PdZn3 in I4/mmm, (100) surface, 7.4 Å film; r2SCAN+SOC (remark: doubtful: it includes the strain energy of another functional's geometry); γ_surf 1.41 J m-2
PbPdF4 in I4/mcm, neutral Pd vacancy, 24-atom cell; HSE06; calculated largest spacing between adjacent energy levels near the Fermi level 2.168 eV; calculated highest occupied to lowest unoccupied eigenvalue gap 2.168 eV
MoTlOI4 in C2, sheet, 3 layers; rVV10 (remark: not the ground state); energy of cleavage 0.36 J m-2
ordered GaP0.75Sb0.25 in Cm, (010) surface plane, 5.9 Å film; r2SCAN+D3(BJ)+SOC (remark: doubtful: it includes the strain energy of another functional's geometry); γ_surf 0.92 J m-2